Computed values

| Formula | Space group | System | Functional | Result |
|---|---|---|---|---|
| TaMo3S7Te | Cm | - | PBEsol | density of states within about 0.4 eV of the Fermi level 0.243 states/eV per atom |
| RePt3S6Se2 | P2/m, monoclinic | - | r2SCAN+rVV10 | density of states within about 0.4 eV of the Fermi level 0.251 states/eV per atom; spin polarisation near the Fermi level -9.83 %; largest spin moment on one atom 1.941 μB |
| Hf3Si3C4Ge2 | P3m1, trigonal | - | rev-vdW-DF2 | density of states within about 0.4 eV of the Fermi level 0.284 states/eV per atom |
| K3NaCrCl6 | R-3m, rhombohedral | at 2 GPa | r2SCAN | density of states within about 0.4 eV of the Fermi level 0.231 states/eV per atom; spin polarisation near the Fermi level 100 %; largest spin moment on one atom 3.764 μB |